1. hexagonal TaN (P-6m2), lanthanum diffusion by exchange with a vacancy, substitutional on the Ta site, paired with V_Ta: r²SCAN (remark: a structure wasn't relaxed in its final electronic state) Q_B(La, TS) from Bader charge analysis 1.44 e, magnetic moment of La at the transition state 0.03 μ_B, defect relaxation volume in the saddle-point configuration 9.8 Å³, minimum La-N distance at the transition state 2.32 Å, minimum La-Ta distance at the transition state 2.90 Å